| crystal | system | method | remark | result |
|---|---|---|---|---|
| free-standing HfO₂ slab (parent phase: polar orthorhombic Pca21, orientation: (111), cation layers: 10) | 4 adsorbed H₂O per face in a 45 Å² cell, negative face given 1 H⁺ taken from the positive face, polar direction c | r²SCAN+rVV10 | not checked against measurements | average cation Bader charge in cation layer 1 (counted from the positive polar surface) 2.66 e; average cation Bader charge in cation layer 2 (counted from the positive polar surface) 2.66 e; average cation Bader charge in cation layer 3 (counted from the positive polar surface) 2.66 e; average cation Bader charge in cation layer 4 (counted from the positive polar surface) 2.66 e; average cation Bader charge in cation layer 5 (counted from the positive polar surface) 2.66 e; average cation Bader charge in cation layer 6 (counted from the positive polar surface) 2.66 e |
| freestanding 1T-PtS₂ monolayer with one In adatom | - | r²SCAN+rVV10 | - | stable defect charge q (EF = midgap) 1 e |